Relaxed structures from a DFT study of the reaction Si3H8* + Cl* → SiH3SiH2SiH2* + HCl* on Si-terminated tetragonal WSi2(112) precovered with 8.0 Cl per nm²

They can include metastable forms and reference structures, such as a clean host or a free molecule. Learned potentials proposed many of the starting structures, and made any amorphous part.

A slab (Cl10Si60W24), relaxed in rev-vdW-DF2 with the first 48 atoms held:
94
Lattice="12.8777 0 0 -3.2607 9.6582 0 0 0 30" pbc="T T F"
Si 3.079 3.092 6
Si 9.518 3.092 6
Si -0.154 6.311 6
Si 6.285 6.311 6
Si 3.051 9.531 6
Si 9.49 9.531 6
Si 5.51 2.3 6.67
Si 11.949 2.3 6.67
Si 2.276 5.519 6.67
Si 8.715 5.519 6.67
Si -0.957 8.739 6.67
Si 5.482 8.739 6.67
W 1.479 1.485 7.321
W 7.918 1.485 7.321
W 4.685 4.705 7.321
W 11.124 4.705 7.321
W 1.451 7.924 7.321
W 7.89 7.924 7.321
Si 3.887 0.671 7.973
Si 10.326 0.671 7.973
Si 0.654 3.89 7.973
Si 7.093 3.89 7.973
Si 3.86 7.109 7.973
Si 10.299 7.109 7.973
Si 3.085 3.098 8.643
Si 9.524 3.098 8.643
Si -0.148 6.317 8.643
Si 6.29 6.317 8.643
Si 3.057 9.537 8.643
Si 9.496 9.537 8.643
W 5.493 2.283 9.294
W 11.932 2.283 9.294
W 2.26 5.503 9.294
W 8.699 5.503 9.294
W -0.973 8.722 9.294
W 5.465 8.722 9.294
Si 1.462 1.468 9.946
Si 7.901 1.468 9.946
Si 4.668 4.688 9.946
Si 11.107 4.688 9.946
Si 1.435 7.907 9.946
Si 7.874 7.907 9.946
Si 3.893 0.676 10.616
Si 10.332 0.676 10.616
Si 0.66 3.896 10.616
Si 7.099 3.896 10.616
Si 3.866 7.115 10.616
Si 10.304 7.115 10.616
W 3.068 3.083 11.241
W -0.157 6.306 11.236
W 3.025 9.511 11.207
W 9.522 3.088 11.265
W 6.272 6.309 11.265
W 9.506 9.535 11.332
Si 2.276 5.505 11.867
Si 8.711 5.513 11.884
Si -0.967 8.753 11.898
Si 5.514 2.268 12.006
Si 11.952 2.276 12.046
Si 5.434 8.752 12
Si 1.501 1.512 12.691
Si 4.68 4.662 12.74
Si 11.137 4.682 12.679
Si 7.844 7.904 12.67
Si 7.879 1.446 12.816
Si 1.438 7.885 12.781
W 3.911 0.673 13.217
W 10.38 0.679 13.236
W 0.724 3.963 13.151
W 7.127 3.952 13.203
W 3.834 7.105 13.158
W 10.336 7.129 13.173
Si 3.105 3.064 13.816
Si 9.442 3.166 13.785
Si -0.157 6.241 13.781
Si 6.333 6.299 13.816
Si 3.108 9.537 13.8
Si 9.329 9.289 14.027
Si 8.745 5.629 14.387
Si 2.486 5.432 14.481
Si -0.568 8.494 14.532
Si 11.115 2.219 15.081
Si 4.95 7.679 15.206
Si 4.728 1.375 15.474
Cl 6.241 3.114 15.473
Cl -0.007 3.364 15.488
Cl 6.199 9.425 15.452
Cl 0.174 0.174 16.054
Cl 2.186 5.453 16.543
Cl -0.4 8.044 16.576
Cl 5.87 0.166 16.805
Cl 3.388 2.187 16.88
Cl 10.341 2.326 17.014
Cl 5.055 7.054 17.163
